Simulation summary

DFT-r2SCAN run on Pt₅Ca₆ (Immm) finished: Pt 5d orbital occupancy per atom = 9.5, EF-referenced center of mass of the occupied Pt 5d partial DOS = -2.71 eV